Calculated properties

| Crystal | Case | Theory | Remark | Result |
|---|---|---|---|---|
| cleavage of SiHCl3* into SiHCl2* + Cl* on a TaSi2(10-12) slab terminated by Si and pre-covered by 7.9 CH3 per nm² | 1.53 nm² cell | harmonic transition-state theory on RPBE//rev-vdW-DF2 | the layer has a lower arrangement that the search missed; the barrier may be too high, as the path starts above the reactants' lowest state; the surface itself rearranges; the layer rearranges into a higher form than its reference, and a lower one may exist; the barrier may be too low, as DFT didn't follow the whole path | log10(reaction probability per collision from the gas) at 300 °C, site blocking by the layer ignored -24.8 |
| amorphous GeS2 | one HF molecule, at one cell's bottleneck, centred 2.37 Å from the nearest atom of the undisturbed glass, closest contact H to S 2.02 Å | r2SCAN on r2SCAN+rVV10 geometries | not checked against measurements; a learned potential made the glass | activation energy for permeation, from the gas phase to the top of the easiest path through the glass 0.03 eV; migration energy Em (deepest site to the peak of the lowest-barrier path across the glass) 0.38 eV |
| a-InGaZnO (In:Ga:Zn = 1:4:1) | O atom (neighbours Ga at 1.81 Å (which has 4 O), Ga at 1.88 Å (5 O), Zn at 2.07 Å (5 O)), defect-free, quenched sample 5, 1 eV broadening, energy scale calibrated to ZnO's measured peak | r2SCAN with a full core hole | such values missed their lab check; a learned potential made the glass | onset energy of the oxygen K-edge NEXAFS spectrum at the 0.25 Mb level 532.30 eV; centroid energy of the O K-edge absorption spectrum between 528 and 548 eV 538.92 eV; position of the 1st of 4 absorption peaks at the O K edge 534.0 eV; O K-edge absorption peak energy (2nd of 4 peaks) 537.7 eV; E_peak (O K-edge absorption, peak 3 of 4) 541.2 eV; position of the 4th of 4 absorption peaks at the O K edge 545.6 eV |
| α-Al2O3 | interstitial platinum atom (Pt_i), charge +1, spin 1/2, about C1 symmetry, nucleus: Al with 4 O at 1.75 to 1.95 Å and 1 Pt at 2.19 Å, 2.19 Å from the atom with the most spin | r2SCAN on HSE06 geometries | - | ²⁷Al quadrupolar coupling constant -13.4 MHz; ∫(ρ↑ − ρ↓) dV over the atom's Voronoi cell -0.016 electrons |